First-principles data

When Pb3Bi(PO4)3 (Cc) is calculated with PBE+D3, the volume per atom is 15.0 Å³/atom.